Calculated properties

product complex for the gas-phase ligand-exchange reaction Ga(C2H5)3 + Al(CH3)3 → Ga(C2H5)2(CH3) + Al(C2H5)(CH3)2, singlet spin state | PBE0-D3(BJ)//ωB97X-D3(BJ) (remark: not checked against measurements) | enthalpy relative to the separated reactants at 298 K -67.0 kJ mol⁻¹
the reactant complex of the gas-phase ligand exchange Ir(Me-amd)(CO)2 + BH3 → IrH(CO)2 + BH2N(C(CH3)(NCH3))(CH3), singlet; Me-amd: N,N'-dimethylacetamidinate | ωB97M-V//ωB97X-D3(BJ) (remark: not checked against measurements) | enthalpy relative to the separated reactants at 298 K -109.9 kJ mol⁻¹
pre-reaction complex for the gas-phase abstraction reaction MoO2F2 + CH3 → MoO2F + CH3F, S = 1/2 | PBE0-D3(BJ)//ωB97X-D3(BJ) (remark: not checked against measurements) | enthalpy relative to the separated reactants at 298 K -9.3 kJ mol⁻¹
reactant complex of the gas-phase reaction Hf(CH3O)3Cp + Si(OH)2(OSiH3)2 → Hf(OSi(OH)(OSiH3)2)(CH3O)2Cp + CH3OH, singlet; second reactant: a molecular model of a geminal silanol; surface modeled: silica | PBE0-D3(BJ)//ωB97X-D3(BJ) (remark: not checked against measurements) | enthalpy relative to the separated reactants at 298 K -67.8 kJ mol⁻¹
the reactant complex of the gas-phase protolysis AlCl3 + CH3OH → Al(CH3O)Cl2 + HCl, singlet | ωB97M-V//ωB97X-D3(BJ) (remark: not checked against measurements) | enthalpy relative to the separated reactants at 298 K -131.8 kJ mol⁻¹
product complex of the gas-phase ligand exchange Pt(acac)2 + AlH3 → PtH(acac) + AlH2(acac), singlet; acac: acetylacetonate | r²SCAN-D4//ωB97X-D3(BJ) (remark: not checked against measurements) | enthalpy relative to the separated reactants at 298 K -203.6 kJ mol⁻¹
reactant complex of the gas-phase protolysis Rh(acac)(cod) + HCl → Rh(cod)Cl + Hacac, singlet; Hacac: acetylacetone (enol), acac: acetylacetonate, cod: 1,5-cyclooctadiene | PW6B95-D3(BJ)//ωB97X-D3(BJ) (remark: not checked against measurements) | enthalpy relative to the separated reactants at 298 K -29.4 kJ mol⁻¹
reactant-complex minimum on the gas-phase potential energy surface for the oxidative addition Ru(C6H6) + NH3 → RuH(C6H6)(NH2), triplet multiplicity | PW6B95-D3(BJ)//ωB97X-D3(BJ) (ωB97X-V for some structures) (remark: not checked against measurements) | enthalpy relative to the separated reactants at 298 K -87.0 kJ mol⁻¹
the reactant complex of the gas-phase oxidative addition PtCl2(CO) + HCl → PtHCl3(CO), singlet | ωB97M-V//ωB97X-D3(BJ) (remark: not checked against measurements) | enthalpy relative to the separated reactants at 298 K -88.7 kJ mol⁻¹
the reactant complex of the gas-phase reaction Mo(CO)5 + SiF(OH)(OSiH3)2 → MoH(OSiF(OSiH3)2)(CO)5, singlet; second reactant: a molecular model of a silanol beside a fluoride; surface modeled: silica | r²SCAN-D4//ωB97X-D3(BJ) (remark: not checked against measurements) | enthalpy relative to the separated reactants at 298 K -86.2 kJ mol⁻¹
the reactant complex of the gas-phase protolysis AlH(CH3)2 + CH3OH → Al(CH3O)(CH3)2 + H2, singlet | PBE0-D3(BJ)//ωB97X-D3(BJ) (remark: not checked against measurements) | enthalpy relative to the separated reactants at 298 K -80.5 kJ mol⁻¹
initial complex formed between Zn(C2H5)2 and CH3OH in the gas phase before protolytic cleavage to Zn(C2H5)(CH3O) and C2H6, singlet spin state | r²SCAN-D4//ωB97X-D3(BJ) (remark: not checked against measurements) | enthalpy relative to the separated reactants at 298 K -31.2 kJ mol⁻¹
reactant adduct in the vapor-phase ligand-exchange step ScCl3 + Si2H6 → ScHCl2 + SiH3SiH2Cl, singlet spin state | ωB97M-V//ωB97X-D3(BJ) (remark: not checked against measurements) | enthalpy relative to the separated reactants at 298 K -47.0 kJ mol⁻¹
product-side complex in the gas-phase protolytic ligand exchange Pt(CH2CHCH2)2 + HCl → Pt(CH2CHCH2)Cl + CH3CHCH2, singlet spin state | PBE0-D3(BJ)//ωB97X-D3(BJ) (remark: not checked against measurements) | enthalpy relative to the separated reactants at 298 K -115.8 kJ mol⁻¹
initial complex formed between WO2Cl2 and CH3OH in the gas phase before protolytic cleavage to WO2(CH3O)Cl and HCl, singlet spin state | PW6B95-D3(BJ)//ωB97X-D3(BJ) (remark: not checked against measurements) | enthalpy relative to the separated reactants at 298 K -48.2 kJ mol⁻¹
product-side complex on the gas-phase pathway from Si(CH3)3(OCH3) + HOSiH2OSiH2OH to Si(CH3)3(OSiH2OSiH2OH) + CH3OH, singlet; path: proton relay through the neighboring OH; second reactant: a molecular model of a pair of neighbouring silanols; surface modeled: silica | r²SCAN-D4//ωB97X-D3(BJ) (remark: not checked against measurements) | enthalpy relative to the separated reactants at 298 K -67.1 kJ mol⁻¹
product complex for the gas-phase ligand-exchange reaction Ta(CH3O)5 + AlH3 → TaH(CH3O)4 + AlH2(CH3O), singlet spin state | r²SCAN-D4//ωB97X-D3(BJ) (remark: not checked against measurements) | enthalpy relative to the separated reactants at 298 K -188.0 kJ mol⁻¹
prereactive complex in the gas-phase abstraction reaction of H atoms with Ga(CH3)3 forming Ga(CH2)(CH3)2 and H2, S = 1/2 | PBE0-D3(BJ)//ωB97X-D3(BJ) (remark: not checked against measurements) | enthalpy relative to the separated reactants at 298 K -36.3 kJ mol⁻¹
pre-reaction complex for the gas-phase abstraction reaction MoF6 + SiCl3 → MoF5 + SiCl3F, S = 1/2 | PW6B95-D3(BJ)//ωB97X-D3(BJ) (remark: not checked against measurements) | enthalpy relative to the separated reactants at 298 K -9.0 kJ mol⁻¹
intermediate of the gas-phase ligand exchange Ir(MeCp)(chd) + AlH3 → IrH(chd) + AlH2(MeCp), singlet, with both the old and the new bonds; chd: 1,3-cyclohexadiene | ωB97M-V//ωB97X-D3(BJ) (remark: not checked against measurements) | enthalpy relative to the separated reactants at 298 K -85.3 kJ mol⁻¹
NbBr5···SiCl2 reactant complex on the gas-phase insertion pathway to Nb(SiBrCl2)Br4, singlet spin state | PBE0-D3(BJ)//ωB97X-D3(BJ) (remark: not checked against measurements) | enthalpy relative to the separated reactants at 298 K -79.0 kJ mol⁻¹
reactant complex of the gas-phase reaction Hf(CH3O)(MeCp)2(CH3) + SiH3NHSiH3 → Hf(N(SiH3)2)(CH3O)(MeCp)2 + CH4, singlet; second reactant: a molecular model of an imide bridge; surface modeled: silicon nitride | r²SCAN-D4//ωB97X-D3(BJ) (remark: not checked against measurements) | enthalpy relative to the separated reactants at 298 K -29.2 kJ mol⁻¹
product-side complex on the gas-phase pathway from Si(OCH3)3(CH2CH2CH3) + HOSiH2OSiH2OH to Si(OCH3)2(CH2CH2CH3)(OSiH2OSiH2OH) + CH3OH, singlet; path: proton relay through the neighboring OH; second reactant: a molecular model of a pair of neighbouring silanols; surface modeled: silica | r²SCAN-D4//ωB97X-D3(BJ) (remark: not checked against measurements) | enthalpy relative to the separated reactants at 298 K -82.0 kJ mol⁻¹
exit-channel complex of the gas-phase InF3 + SiCl3 → InF2 + SiCl3F abstraction, S = 1/2 | PBE0-D3(BJ)//ωB97X-D3(BJ) (remark: not checked against measurements) | enthalpy relative to the separated reactants at 298 K -232.1 kJ mol⁻¹